With ωB97M-V//r2SCAN+rVV10, we obtain for NEt3 adsorbed on Si(100)-(2×1), with one OH and one H on each dimer, and every OH on the same side of the row (coverage 0.85 per nm², intact) (remark: not checked against measurements) an energy of adsorption, negative when adsorption is favorable of -0.84 eV.